Calculated properties

DFT-PBEsol predicts that KAlSeTe (Cc, No. 9) has an energy relative to the I212121 ordering of -12.77 meV per atom.